Computed values

bcc Mo(110) with a thin SiC capping layer made by melt-quenching, surface cell of 112 Å², layer of 45 atoms/nm², ensemble average over 2 samples by r2SCAN (remark: a learned potential made the layer) → avg. Mo-C bond length, deposit–substrate 2.20 Å, avg. Mo-Si bond length, deposit–substrate 2.71 Å